According to HSE06, scheelite hafnium germanate has a theoretical minimum direct band gap of 6.31 eV.